Formula; Case; Functional; Remark; Result
amorphous HfSiO4; reaction Si-O + CH3OH → Si-OCH3 + H-O of one molecule with one Si-O bond, at one 1.66 Å bond picked as typical, with the attacked Si bonded to 4 O, and the leaving O to 1 Si and 2 Hf at angles of 100° and 101° to the bond; rev-vdW-DF2 on r2SCAN+rVV10 geometries; "not checked against measurements; a learned potential made the glass; other bonds change too; the search is unsure in glasses with a metal"; energy of the molecule beside the bond before it reacts (relative to the free gas and the empty glass) -0.22 eV
reaction Ir(C2H4)2(Cp)* + O* → Ir(C2H4)2* + cyclo[CH(O)CHCHCHCH]* on Ir(211); -; RPBE//rev-vdW-DF2; "an adsorbate's ring lies on the surface, and has nearly left its metal; the barrier may be far too high, as the path may not begin at the reactant's lowest pose; only an estimate, as no saddle converged"; activation barrier from the separately adsorbed reactants 2.07 eV
Ga-Zn-O in the amorphous phase (Ga:Zn at. ratio 1:1); "O atom (neighbours Ga at 1.82 Å (which has 4 O), Zn at 1.89 Å (3 O), Ga at 1.89 Å (4 O); 2.89 Å from the defect) at an O vacancy (charge +2; the missing O was bonded to 2 Ga and 2 Zn; nearest metals Ga at 1.9 Å, Zn at 2.2 Å, Zn at 2.3 Å, Ga at 3.3 Å and Zn at 3.6 Å), 1 eV broadening, energy scale calibrated to ZnO's measured peak"; LAK with a full core hole on r2SCAN geometries; "not checked against measurements; a learned potential made the glass; includes a lasting rearrangement of the glass"; "peak cross-section of the O K-edge absorption (1st of 3 peaks) 0.73 Mb; peak cross-section of the O K-edge absorption (2nd of 3 peaks) 0.97 Mb; peak cross-section of the O K-edge absorption (3rd of 3 peaks) 1.02 Mb"
reaction Zr(CH3O)(MeCp)(CH3)* → Zr(CH3O)(MeCp)* + CH3* on Al-terminated D023-ZrAl3(110); -; optB88-vdW//rev-vdW-DF2; the same calculation in rev-vdW-DF2 missed its lab check; activation barrier from the adsorbed reactant 0.28 eV